Calculated properties

[r²SCAN on r²SCAN+rVV10 geometries] methyl-terminated OSG (SiCOH) with Me/Si ≈ 0.67 (Si₂₇C₁₈O₄₅H₅₄ cell), reaction Si-O + H2 → Si-H + H-O of one molecule with one Si-O bond, attack at the Si of one SiO4 unit, 1.61 Å bond taken as typical, leaving O shared by 2 Si with a bridging angle of 145° (remark: the same calculation in r2SCAN+rVV10 missed its lab check on reaction energies; the glass is a bond-switching model): energy of the product minus that of the free molecule plus the empty glass = 1.39 eV
[r²SCAN ΔSCF on r²SCAN+rVV10 geometries] gaseous bis(1-dimethylamino-2-methyl-2-propoxo)tin (Sn(dmamp)2), O atom (bonded to C and Sn; one of 2 alike), isolated molecule: O 1s XPS binding energy on the vacuum scale with single-line experimental calibration = 535.19 eV, O 1s core-level shift with respect to O bound to 2 H atoms in gaseous H₂O = -4.71 eV, O 1s BE shift, initial-state part (reference: O bonded to 2 H in gas-phase H₂O) = -1.90 eV, final-state relaxation contribution to the O 1s chemical shift from oxygen bonded to 2 hydrogen atoms in the free H₂O molecule = -2.81 eV
[r²SCAN+rVV10//rev-vdW-DF2] H2 adsorbed on Ir(111) precovered with 15.5 Zn per nm², 1.03 nm² cell (remark: the same calculation in rev-vdW-DF2 missed its lab check on clean surfaces): surface binding energy of the adsorbate, E_b (negative if bound) = -0.03 eV, adsorption energy difference from the bare surface (positive if weaker) = 0.03 eV
[optB88-vdW//rev-vdW-DF2] reaction 3 NiSi(s) + Ni(PF3)4(g) → 2/3 Ni5P4(s) + 2/3 NiP2(s) + 3 SiF4(g) (remark: this method missed its lab check, putting depositions too far uphill): electronic energy of reaction = -9.22 eV, reaction free energy at 200 °C with each gas at 1 bar = -10.45 eV, reaction free energy at 300 °C with each gas at 1 bar = -10.69 eV, reaction free energy at 400 °C with each gas at 1 bar = -10.91 eV
[binary-encounter-Bethe (BEB) theory on Hartree-Fock orbitals with an ωB97M-V threshold] gaseous IrF3(OH), name: trifluoro(hydroxo)iridium (remark: not checked against measurements; its ionization threshold is unsure; Hartree-Fock's electronic state may differ from DFT's): Maxwell-averaged electron ionisation rate coefficient ⟨σv⟩ at T_e = 2 eV = 2.7e-17 m³/s, Maxwell-averaged electron ionisation rate coefficient ⟨σv⟩ at T_e = 3 eV = 3.8e-16 m³/s, Maxwell-averaged electron ionisation rate coefficient ⟨σv⟩ at T_e = 5 eV = 4.1e-15 m³/s, Maxwell-averaged electron ionisation rate coefficient ⟨σv⟩ at T_e = 10 eV = 3.3e-14 m³/s
[r2SCAN] InGaZnO₄ (amorphous, low density, 4.75 g/cm³), Ga atom (neighbours O at 1.81, 1.84 and 1.87 Å; H at 1.63 Å; nearest metal Zn at 3.03 Å; 1.63 Å from the defect) at an O vacancy holding one H (charge +1; as H on metal; the missing O was bonded to 2 In and 1 Ga; nearest metals Ga at 1.8 Å, In at 2.3 Å, In at 2.7 Å, Zn at 3.2 Å and In at 3.5 Å) (remark: not checked against measurements; a learned potential made the glass; without the cell's charged background, about 0.2 eV higher per unit of positive charge; with the core hole its sign may differ): initial-state gallium 1s core-electron binding energy minus its mean value in the film without defects = 0.60 eV, initial-state Ga 1s core-level shift (CLS) from the same atom's binding energy in the pristine structure = 0.60 eV
[transition-state theory on HSE06-D3(BJ)//r²SCAN+rVV10] amorphous Al₂O₃ film surface with an areal OH density of 7.2/nm², GaCl3 adsorbed on a full inhibitor layer of (dimethylamino)trimethylsilane (bound by SiMe3(NMe2) + H* → SiC3H9* + C2H7N; 2.7 per nm²), less one molecule per cell,, 1.11 nm² supercell, gas pressure 10 Pa (remark: not checked against measurements; one patch of a glass that a learned potential made; the slab has a lower form; with estimated vibrations): log10 of the equilibrium fractional coverage by the intact molecule at 250 °C, ignoring reactions = 0.0
[LDA] wurtzite-structure Al₀.₇₅Sc₀.₂₅N with 8.33% of its cation sites occupied by In, cell and ions relaxed to zero stress, one Al₃₂Sc₁₂In₄N₄₈ SQS cell, single ferroelectric domain (remark: the same calculation in r2SCAN+rVV10 missed its lab check): piezo coefficient d33 = 16.5 pm/V, piezo coefficient d31 = -6.3 pm/V, piezo coefficient d15 = -3.5 pm/V, clamped-film piezoelectric coefficient d33,f along c = 9.45 pm/V
[RPBE-D3//r²SCAN+rVV10] H2 adsorbed on 4H-SiC(0001), with one OH on each top Si atom, coverage 1.02 per nm², intact (remark: not checked against measurements; an idealized termination): adsorption energy, negative when adsorption is favourable = -0.07 eV
[RPBE on r²SCAN geometries] Ru in P6₃/mmc, hexagonal, Ru-site P at the energy barrier top for 1/3[-12-10] shear on (10-10) (remark: not checked against measurements; the reference site may not be converged): E_seg at the site nearest the fault plane, negative for binding = -0.577 eV, minimum segregation energy among sites near the fault, negative if attractive = -0.911 eV
[PBE0-D3(BJ)] gas-phase reaction W(CO)5(NCMe) → W(CO)5 + MeCN, NCMe: acetonitrile: d(W-N) to the leaving ligand in the reactant = 2.155 Å, Wiberg-Mayer bond order to the leaving group (total) = 0.42, relaxed force constant of the bond that breaks = 150 N/m, atoms-in-molecules (AIM) charge on the leaving ligand in the reactant = -0.04 e, electronic bond dissociation energy without fragment relaxation = 160 kJ mol⁻¹
[r2SCAN] Al3Sc in Pm-3m, W on Al's site at the superlattice intrinsic stacking fault on (111), with a shift of 1/3[-1-12]: distance between tungsten and its closest atom, for W on the site nearest the fault plane = 2.75 Å, Bader charge of W far from the fault = -2.06 e, nearest-neighbor distance of W far from the fault = 2.792 Å, relaxation volume at a bulk-like site far from the fault plane = 2.0 Å3
[TASK on r²SCAN+rVV10 geometries] 2H-MoTe₂ (P63/mmc) substitutionally doped with tantalum to 4.1×10²⁰ cm⁻³ (3.12% of the molybdenum sites), neutral dopants periodically arranged in the layered bulk, cell fixed to the undoped r2SCAN+rVV10 one, spin-orbit interaction omitted (remark: the same calculation in HSE06 missed its lab check; the sampled k-points may miss some valleys): increase in the optical gap ΔE_g,opt (undoped host, equal hole density in jellium) = 0.087 eV, conductivity effective mass of the undoped host with an equal hole concentration in jellium = 1.11 m₀, unscreened intraband plasma energy ħω_p of the undoped host cell charged with an equal number of holes in jellium = 0.711 eV
[PBE0-D3(BJ) on r²SCAN+rVV10 geometries] amorphous SiO2 with one OH group to six Si (modelled as Si36O75H6), reaction Si-OH + HF → Si-F + H2O of one molecule with one Si-OH bond, at one 1.62 Å bond picked for a low transition state, with the attacked Si bonded to 4 O, and the leaving O to 1 H and 1 Si at an angle of 122° to the bond (remark: the same calculation in r2SCAN+rVV10 missed its lab check on reaction energies; the glass is a bond-switching model; counted from a lower form of the glass): reaction energy ΔE (from the isolated molecule and bare glass, byproduct released as gas, negative if favorable) = -0.24 eV
[r²SCAN+rVV10] CoCp2 adsorbed on Si(100)-(2×1), with one Cl on each dimer atom, intact molecule, surface coverage 0.85 nm^-2 (remark: the gap nearly closes, so it's sensitive to the cell and method): substrate deformation energy E_def,sub = 0.06 eV, adsorbate contribution to the deformation energy = 0.06 eV, interaction energy of the deformed adsorbate and surface = -1.03 eV, dispersion component of the adsorption energy from the nonlocal correlation functional = -0.39 eV
[PBE0-D3(BJ)] gaseous CH3C(CH2)OH: minimum C–H bond length = 1.080 Å, max. C-H bond length = 1.09 Å, r_min(C–C) = 1.330 Å, maximum C-C bond length = 1.49 Å, d(C-O) = 1.36 Å, d(O-H) = 0.96 Å
[scalar-relativistic r²SCAN] an isolated pair of neutral S and Ru atoms, lowest electronic state found, spin-unrestricted: expectation value of the S² operator with the atoms 1.2 Å apart = 2.01, expectation value of the S² operator with the atoms 1.3 Å apart = 0.00, expectation value of the S² operator with the atoms 1.4 Å apart = 0.00, expectation value of the S² operator with the atoms 1.5 Å apart = 0.00, expectation value of the S² operator with the atoms 1.6 Å apart = 6.01, expectation value of the S² operator with the atoms 1.8 Å apart = 6.01
[PBE0-D3(BJ)//ωB97X-D3(BJ)] gas-phase dissociative electron attachment e⁻ + RuCpEt(CO)2 → RuCp(CO)2 + C2H5⁻ (remark: not checked against measurements): thermochemical threshold E_th(0 K) = 2.51 eV
[r2SCAN] oxygen vacancy in amorphous In–Ga–Zn–O (In:Ga:Zn = 1:3:2), 168-atom supercell, sample 4 (remark: a learned potential made the glass; not checked against measurements; corrected for the glass's own relaxation): E_m (long-range, from the deepest site), q = +2 = 1.38 eV
[RPBE ΔSCF on r²SCAN+rVV10 geometries] bare, unpassivated NiSi(010) (space group No. 62, Pnma setting, b shortest), S atom (bonded to O and 2 Cl, and to Si of the surface) of intact adsorbed SOCl2, surface coverage 0.89 nm⁻² (remark: not checked against measurements; the thin slab distorts; the surface is metastable, as it has a lower form; at best metastable, as a reacted form is lower): ΔBE(S 2p3/2) vs. S bonded to O and 2 Cl in SOCl₂(g) (adsorbate-free surface work function added) = -5.58 eV
[PBE0-D3(BJ)/SMD//B3LYP-D4] aqueous Mo-O scission with Cl⁻ as the etching species (MoO₂(OH)-OMoO₂OH cluster for MoO₃), extra explicit waters: 3, etchant: 1 M, path: new group binds to the metal first (remark: this method missed its lab check; the change with temperature is unreliable; the metal has fewer neighbors than in many solids, so may react far more easily than its film; the metal may hold too few waters; ωB97M-V's barriers on metals are below measured ones; forms with a further bridge, which can be much lower, were left out): log10 k (Eyring, per bond, k in s⁻¹, 80 °C, 1 M etchant) = 7.0
[optB88-vdW//r²SCAN+rVV10] Cu₂O(100) with a bridging OH density of 5.6 nm⁻², as a model of the native oxide on Cu, reaction C6H11O* + H2 → C6H12O + H* at a full inhibitor layer of 3-hexyne (bound by hexyne + H* → C6H11*; 2.8 per nm²), 1.43 nm² supercell (remark: r2SCAN+rVV10 missed its lab check on layers' densities and losses; the gaseous product is hardly bound there): reaction energy from the separated reactants to the adsorbed products = 0.80 eV
[r²SCAN-D4//ωB97X-D3(BJ)] the gas-phase dissociative electron attachment e⁻ + Ti(NH2)3(NMe2) → Ti(NH2)3 + NMe2⁻ (remark: not checked against measurements): thermochemical threshold E_th(0 K) = 2.79 eV
[HSE06 on r²SCAN geometries] InP in P6₃mc, hexagonal, extrinsic (extra-plane) stacking fault on (0001), periodic images 51 Å apart: calculated band gap of the perfect crystal = 1.416 eV
[RPBE//r²SCAN+rVV10] LaF₃(0001), reaction LaCl2* + F* + SiCl4(g) → LaCl3* + SiFCl3(g) at a top La atom (originally bonded to 9 F), 1.33 nm² surface cell (remark: not checked against measurements): ligand-uptake reaction energy = -0.36 eV
[RPBE//rev-vdW-DF2] CHCCCHC* on Si-terminated TiSi₂(021) (C49 phase, cell with a < c < b) (remark: the same calculation in rev-vdW-DF2 missed its lab check; the surface itself rearranges): formation energy ΔE_f with respect to gaseous CH₄ and H₂ = 8.06 eV
[LDA] GaN (wurtzite), (0001)-oriented film, +1% biaxial strain (remark: not checked against measurements): electromechanical coupling coefficient k_t² = 2.2 %
[ωB97M-V//r²SCAN+rVV10] amorphous TiO2 with 4.1 OH per nm², tricarbonyl(trimethylenemethane)ruthenium adsorbed on a full inhibitor layer of trimethoxy(propyl)silane (bound by Si(nPr)(OMe)3 + H* → SiC5H13O2* + CH4O; 2.0 per nm²), 1.46 nm² cell (remark: not checked against measurements; one patch of a glass that a learned potential made): molecular E_ads, negative for exothermic adsorption = -0.72 eV
[PBEsol at r²SCAN's lattice] alpha-quartz SiO₂ in P3₂21, trigonal, C–vacancy defect pair (C_Si–Va_Si), charge -4, C1 symmetry, local vibrational mode: the 2nd highest of 2 (remark: its lab check passed, but had no case like this; the structure may be metastable in r2SCAN; may lie within the host's longitudinal optical band): harmonic vibrational frequency = 1245 cm-1
[RPBE + transition-state theory with r²SCAN vibrations] LaSi₂ in I4₁/amd, tetragonal, La-rich by 0.2 at.% (remark: the same calculation in r2SCAN missed its lab check on diffusion in compounds; leaves out a mechanism that could be faster; a lower path may exist): E_a(Si, ⊥ c, 300 °C) for net transport, non-tracer = 0.42 eV, base-10 logarithm of the in-plane (basal) diffusion coefficient of Si for net transport rather than tracer motion, in cm²/s, at 100 °C = -9.7, base-10 logarithm of the in-plane (basal) diffusion coefficient of Si for net transport rather than tracer motion, in cm²/s, at 300 °C = -7.8, base-10 logarithm of the in-plane (basal) diffusion coefficient of Si for net transport rather than tracer motion, in cm²/s, at 400 °C = -7.2
[r2SCAN] a-InGaZnO (In:Ga:Zn = 4:2:3) with one O atom replaced by F, nearest neighbors of the original O atom: Ga (1.88 Å), Zn (2.05 Å), Zn (2.06 Å), In (2.41 Å) (remark: a learned potential made the glass; not checked against measurements; one site in one model; in a larger cell the conduction band may take its electrons): (-1/+1) charge transition level below the CBM = -0.83 eV
[DD-RSH-CAM] 2H-WSe₂, Ag on the W site: most positive stable charge = 1 e, lowest stable charge state = -2 e